Crystal  Symmetry  Method  Remark  Result
O9ScV3  C2/c  r2SCAN+U  -  Debye-averaged speed of sound 3.27 km s⁻¹; longitudinal sound velocity along the fastest direction 5.60 km s⁻¹; speed of the slowest acoustic mode in its slowest direction 2.41 km s⁻¹; polycrystalline specific acoustic impedance ρv_L 13.2 MRayl; minimum lattice thermal conductivity at room temperature (Cahill model) 0.85 W/m·K
AgF7Ir  Pnma  r2SCAN0  -  maximum atomic magnetic moment μ_max 0.93 Bohr magnetons; Js 0.00 T; ferromagnetic stabilization energy relative to the lowest competing magnetic order -26 meV per magnetic atom
ZnMn2O4  I41/amd  an independent-particle absorption spectrum (r2SCAN, shifted to HSE06's gap)  by direct transitions alone, 0.09 eV above the indirect gap  absorption onset (α = 1 μm⁻¹) 3.09 eV
Ba3TeO4Br2  Amm2  r2SCAN  -  computed energy gap 3.7 eV